{"compound": "Cu₂La₂P₃", "space_group": "P-1, #2", "system": "Sb substitutional on P (Sb_P) (8-fold site), site fraction 1/12", "method": "HSE", "density of states N(E) averaged over approximately EF ± 0.4 eV [states/eV per atom]": 0.051}
{"compound": "CoPdNi2", "space_group": "P4/mmm", "system": "(110) surface, 9.1 Å film", "method": "DFT-LDA", "magnetization M [μB per atom]": 0.86}
{"compound": "IrW", "system": "film with its surfaces parallel to the (110) planes, thickness ≈ 8 Å", "method": "GGA-PBEsol", "density of states N(E) averaged over approximately EF ± 0.2 eV [states/eV per atom]": 0.866}
{"compound": "ZnBa₂O₃", "space_group": "C2/c, #15", "system": "S substitutional on O (S_O) (site 3 of 4), site fraction 1/12", "method": "MACE-MPA-0 (machine-learned potential)", "substitutional energy [eV]": 1.74}
{"compound": "ZnInPS", "space_group": "R3m", "system": "(11-20) surface, 8.0 Å film", "method": "HSE", "conduction band minimum below the vacuum level [eV]": 3.57}
{"compound": "Hf₃Se₄Te₂", "space_group": "P3m1, #156", "system": "neutral vacancy on the Se sublattice (V_Se) (site 3 of 4), 36-atom host supercell", "method": "HSE06+D3(BJ)", "density of states N(E) averaged over approximately EF ± 0.4 eV [states/eV per atom]": 0.180}
{"compound": "PdHf₂H₂", "space_group": "I4/mmm, #139", "system": "neutral vacancy on the Hf sublattice (V_Hf), 25-atom host supercell, chemical potentials taken from the elemental phases", "method": "optB88-vdW", "remark": "doubtful: it includes the strain energy of another functional's geometry", "energy of formation [eV]": 1.55}
{"compound": "Nb₂TiZnO₈", "space_group": "P2, #3", "system": "neutral interstitial Ti (Tiᵢ), 24-atom host supercell", "method": "r²SCAN", "M_tot per cell [μ_B]": 2.035, "max. atomic spin moment ms [μ_B]": 0.689}
{"compound": "Pt₂MnTa", "space_group": "I4/mmm, #139", "method": "r²SCAN", "density of states N(E) averaged over approximately EF ± 0.4 eV [states/eV per atom]": 0.549, "spin polarization ratio near the Fermi energy [%]": -43.24, "max. atomic spin moment ms [μ_B]": 3.551}
{"compound": "Sc₇As₂Te₂", "space_group": "Imm2, #44", "system": "neutral vacancy on the Te sublattice (V_Te) (7-fold site), 33-atom host supercell", "method": "GGA-PBEsol", "remark": "doubtful: the average over energy may be far from the value at the Fermi level itself, and can even change the other way", "density of states N(E) averaged over approximately EF ± 0.4 eV [states/eV per atom]": 1.075}
{"compound": "LaPdAg2In4", "space_group": "R-3m", "system": "neutral Ag-on-Pd antisite, 32-atom cell", "method": "HSE", "density of states N(E) averaged over approximately EF ± 0.4 eV [states/eV per atom]": 0.336}
{"compound": "Sr2CdO3", "space_group": "Immm", "system": "neutral Cd-on-Sr antisite, 30-atom cell", "method": "vdW-DF3-opt2", "theoretical largest energy gap near the Fermi level [eV]": 1.584, "theoretical E_gap (HOMO-LUMO) [eV]": 1.584}